First-principles data

Ti3CoS6 (R3, No. 146), R3-type order, 55% pairs of dissimilar atoms | PET-OMat-S (machine-learned potential) | atomic volume: 17.5 Å³ per atom
La4IrRh3Au2 (Cm), +1.5% uniaxial strain along [100] | GGA-PBEsol | atomic volume: 22.4 Å³ per atom
RbLiRhF6 (P312) | LDA | atomic volume: 15.0 Å³ per atom
Ag3PSe4 (Pmn21, No. 31), +1.6% equibiaxial strain in (100) | GGA-PBEsol | atomic volume: 23.7 Å³ per atom